r²SCAN predicts that SnGe3Se2Te2 [Cm, #8] has a hole effective mass m_h* harmonically averaged over directions of 0.237 m0.
r²SCAN gives Cu2Ga2SSe3 [C2] a hole effective mass m_h* harmonically averaged over directions of 0.281 m0, a shear modulus (VRH average) of 33.88 GPa, an E_Hill of 88.07 GPa, a Hill-averaged Poisson ratio of 0.300 and a polycrystalline longitudinal elastic wave velocity v_l of 4.727 km s⁻¹.
MGGAC gives BaMg2P2O8 [R-3, #148] a hole effective mass m_h* harmonically averaged over directions of 2.293 m0.
GGA-PBEsol gives Sr2AuN [R3m] (remark: doubtful) a hole effective mass m_h* harmonically averaged over directions of 2.408 m0.
BEEF-vdW gives Na2HgBr2Cl2 [Cmmm, #65] (remark: doubtful) a hole effective mass m_h* harmonically averaged over directions of 1.192 m0.
rev-vdW-DF2 gives Ga2IClBr4 [P1] a hole effective mass m_h* harmonically averaged over directions of 1.166 m0.
GGA-PBEsol predicts that TiSiO4 [Cmmm] has a hole effective mass m_h* harmonically averaged over directions of 1.791 m0, a shear modulus (VRH average) of 149.7 GPa, an E_Hill of 375.8 GPa, a Hill-averaged Poisson ratio of 0.255 and a polycrystalline longitudinal elastic wave velocity v_l of 10.35 km s⁻¹.
mBEEF gives Cs3TaTe2Po2 [Fmm2, #42] a hole effective mass m_h* harmonically averaged over directions of 1.198 m0.